| compound | system | functional | remark | dissociation energy at 0 K [eV] |
|---|---|---|---|---|
| formation of the OAc⁻ fragment ion from gas-phase TiCl3(OAc)⁻ by neutral loss of TiCl3 | - | ωB97M-V//ωB97X-D3(BJ) | not checked against measurements | 3.57 |
| gas-phase dissociation InH2(hmds)⁺ → InH2 + hmds⁺ (rearranged) | hmds: bis(trimethylsilyl)amido | ωB97M-V//ωB97X-D3(BJ) | not checked against measurements | 1.38 |
| gas-phase dissociation MoCpCl(CO)2⁺ → MoCl(CO)2 + Cp⁺ | - | ωB97M-V//ωB97X-D3(BJ) | not checked against measurements; a ground state's spin is unsure | 5.28 |
| gas-phase dissociation ZrCl3(Me-amd)⁺ → ZrCl2(Me-amd) + Cl⁺ | Me-amd: N,N'-dimethylacetamidinato | ωB97M-V//ωB97X-D3(BJ) | not checked against measurements | 9.49 |
| gas-phase dissociation HSCH2CH2SH⁻ (in loosely held pieces) → HSCHCH2SH⁻ (as loosely held pieces) + H | parent molecule: 1,2-ethanedithiol | ωB97M-V//ωB97X-D3(BJ) | not checked against measurements; the ion is at best metastable | 1.28 |
| gas-phase dissociation BCl(OiPr)⁺ → B(OiPr) + Cl⁺ | - | ωB97M-V//ωB97X-D3(BJ) | not checked against measurements | 9.89 |
| gas-phase dissociation GaMe(CF3)⁺ → GaMe + CF3⁺ | - | ωB97M-V//ωB97X-D3(BJ) | not checked against measurements | 3.36 |
| gas-phase dissociation V(NMe2)4⁻ → V(NMe2)3⁻ + NMe2 | - | ωB97M-V//ωB97X-D3(BJ) | not checked against measurements | 2.96 |
| gas-phase dissociation TiCpH3⁻ → TiH3 + Cp⁻ | - | ωB97M-V//ωB97X-D3(BJ) | not checked against measurements; unsure, as CCSD(T) disagrees | 3.27 |
| gas-phase fragmentation of MoFCl⁺ to F⁺ and neutral MoCl | - | ωB97M-V//ωB97X-D3(BJ) | not checked against measurements | 13.79 |
| the gas-phase dissociation Sn(OAc)2⁻ (rearranged) → Sn(OAc)⁻ (rearranged) + OAc | - | ωB97M-V//ωB97X-D3(BJ) | not checked against measurements | 4.17 |
| the gas-phase dissociation Nb(NtBu)(OH)⁺ → Nb(OH) + NtBu⁺ (rearranged) | - | ωB97M-V//ωB97X-D3(BJ) | not checked against measurements | 4.95 |
| gas-phase dissociation SiMe3(CF3)⁺ → SiMe3⁺ + CF3 | - | ωB97M-V//ωB97X-D3(BJ) | not checked against measurements | 0.44 |
| gas-phase dissociation ZnMe2(SMe2)⁻ (in loosely held pieces) → ZnMe(SMe2) + CH3⁻ | - | ωB97M-V//ωB97X-D3(BJ) | not checked against measurements; the ion is at best metastable; a dipole-bound anion wouldn't show in this basis | 3.15 |
| gas-phase dissociation MoCpCl(CO)3⁻ → MoCp(CO)3⁻ + Cl | - | ωB97M-V//ωB97X-D3(BJ) | not checked against measurements | 2.33 |
| breakup of free ZrCl(NH2)2⁺ into the NH2⁺ fragment ion and its neutral partner ZrCl(NH2) | - | ωB97M-V//ωB97X-D3(BJ) | not checked against measurements; a ground state's spin is unsure | 9.27 |
| unimolecular gas-phase decomposition of the rearranged CHFBrI monocation to CFBrI + H⁺ | - | ωB97M-V//ωB97X-D3(BJ) | not checked against measurements | 7.84 |
| gas-phase dissociation Al(allyl)Me2⁺ → AlMe2 + allyl⁺ | - | ωB97M-V//ωB97X-D3(BJ) | not checked against measurements | 3.28 |
| gas-phase dissociation Ta(NEt)H3⁺ → TaH3⁺ + NEt | - | ωB97M-V//ωB97X-D3(BJ) | not checked against measurements | 4.94 |
| the gas-phase dissociation C2H⁻ → CH⁻ + C | parent molecule: ethynyl radical | ωB97M-V//ωB97X-D3(BJ) | not checked against measurements | 9.36 |
| loss of neutral NH2 from AlH2(NH2)⁻ to form AlH2⁻ in the gas phase | - | ωB97M-V//ωB97X-D3(BJ) | not checked against measurements; the ion is at best metastable | 3.34 |
| gas-phase dissociation SnMe3Br⁻ → SnMe3⁻ + Br | - | ωB97M-V//ωB97X-D3(BJ) | not checked against measurements | 2.41 |
| loss of neutral OH from GeCl(OH)3⁻ to form GeCl(OH)2⁻ in the gas phase | - | ωB97M-V//ωB97X-D3(BJ) | not checked against measurements | 2.05 |
| the gas-phase dissociation FeS2⁻ → FeS + S⁻ | - | ωB97M-V//ωB97X-D3(BJ) | not checked against measurements; unsure, as CCSD(T) disagrees | 4.16 |
| loss of neutral CO from RhCl(CO)2⁻ to form RhCl(CO)⁻ in the gas phase | - | ωB97M-V//ωB97X-D3(BJ) | not checked against measurements | 1.09 |
| gas-phase dissociation SnH3Ph⁺ → SnH3 + Ph⁺ | - | ωB97M-V//ωB97X-D3(BJ) | not checked against measurements | 2.55 |
| loss of neutral NSi2H6 from ZnCl(NSi2H6)⁻ to form ZnCl⁻ in the gas phase | - | ωB97M-V//ωB97X-D3(BJ) | not checked against measurements | 2.74 |
| gas-phase dissociation Mg(NH2)(NEtMe)⁺ → Mg(NH2)⁺ + NEtMe | - | ωB97M-V//ωB97X-D3(BJ) | not checked against measurements | 2.87 |
| the gas-phase dissociation LuI3⁺ → LuI2⁺ + I | - | ωB97M-V//ωB97X-D3(BJ) | not checked against measurements | 1.33 |
| gas-phase dissociation InH(NMe3)⁻ (in loosely held pieces) → In(NMe3)⁻ + H | - | ωB97M-V//ωB97X-D3(BJ) | not checked against measurements; the ion is at best metastable; a dipole-bound anion wouldn't show in this basis | 2.56 |
| gas-phase dissociation LaCp⁺ → La + Cp⁺ | - | ωB97M-V//ωB97X-D3(BJ) | not checked against measurements; an atom's spin-orbit lowering may be too small | 7.64 |
| TiO(OH)⁻(g) → Ti(OH)(g) + O⁻(g) | - | ωB97M-V//ωB97X-D3(BJ) | not checked against measurements; unsure, as CCSD(T) disagrees; a ground state's spin is unsure | 6.39 |